compound; space group; system; theory; remark; result
TaW3S4Se4; Imm2, no. 44; -2.4% biaxial strain parallel to (010); optB88-vdW; -; calculated band gap 0.00 eV
Bi2SbS4; Imma, no. 74; uniaxial [100] strain of +2%; r²SCAN; -; "a-axis length 8.075 Å; b-axis lattice constant 11.13 Å; cell parameter along the c axis 8.285 Å; D_calc 5.960 g/cm³; mean NN distance 2.803 Å; minimum first-shell distance around Bi 2.784 Å"
PoSe2; R-3m, no. 166; -; M06-2X; -; calculated band gap 3.02 eV
Ga3BP4; Amm2, no. 38; -; GGA-PBEsol; doubtful; m_e* 0.38 m_e